First-principles data

[r2SCAN] orthorhombic Er₅Ni₃Al₃Ge₄ [Pmmn]: PDOS(EF) of erbium 5d orbitals per eV per atom of Er = 0.29, PDOS(EF) of nickel 3d orbitals per eV per atom of Ni = 0.21, PDOS(EF) of aluminum 3p orbitals per eV per atom of Al = 0.12, PDOS(EF) of germanium 4s orbitals per eV per atom of Ge = 0.007, PDOS(EF) of germanium 4p orbitals per eV per atom of Ge = 0.096
[r2SCAN] cubic YMgZnIn [F4̄3m]: PDOS(EF) of yttrium 4d orbitals per eV per atom of Y = 0.44, PDOS(EF) of zinc 3d orbitals per eV per atom of Zn = 0.004, PDOS(EF) of indium 5s orbitals per eV per atom of In = 0.035, PDOS(EF) of indium 5p orbitals per eV per atom of In = 0.17
[r2SCAN] orthorhombic LaIn₂Sn₂ [Cmcm]: PDOS(EF) of lanthanum 5d orbitals per eV per atom of La = 0.66, PDOS(EF) of lanthanum 4f orbitals per eV per atom of La = 0.16, PDOS(EF) of indium 5s orbitals per eV per atom of In = 0.17, PDOS(EF) of indium 5p orbitals per eV per atom of In = 0.26, PDOS(EF) of tin 5s orbitals per eV per atom of Sn = 0.060, PDOS(EF) of tin 5p orbitals per eV per atom of Sn = 0.55
[r2SCAN+rVV10] tetragonal Ba₂GaBi₅ [I4mm]: PDOS(EF) of barium 5d orbitals per eV per atom of Ba = 0.28, PDOS(EF) of gallium 4s orbitals per eV per atom of Ga = 0.077, PDOS(EF) of gallium 4p orbitals per eV per atom of Ga = 0.21, PDOS(EF) of bismuth 6s orbitals per eV per atom of Bi = 0.045, PDOS(EF) of bismuth 6p orbitals per eV per atom of Bi = 0.52
[r2SCAN+rVV10] monoclinic IrBr₂Cl₂ [P2/m]: PDOS(EF) of iridium 5d orbitals per eV per atom of Ir = 1.26, PDOS(EF) of bromine 4p orbitals per eV per atom of Br = 0.47, PDOS(EF) of chlorine 3p orbitals per eV per atom of Cl = 0.31
[r2SCAN] orthorhombic Mg₃Pd [Cmcm]: PDOS(EF) of palladium 4d orbitals per eV per atom of Pd = 0.093
[r2SCAN] rhombohedral Y₃Pt₈Zn [R3m]: PDOS(EF) of yttrium 4d orbitals per eV per atom of Y = 0.44, PDOS(EF) of platinum 5d orbitals per eV per atom of Pt = 0.34, PDOS(EF) of zinc 3d orbitals per eV per atom of Zn = 0.004
[r2SCAN] Zr2Nb2Pd [I4/mmm]: PDOS(EF) of zirconium 4d orbitals per eV per atom of Zr = 0.83, PDOS(EF) of niobium 4d orbitals per eV per atom of Nb = 0.91, PDOS(EF) of palladium 4d orbitals per eV per atom of Pd = 0.16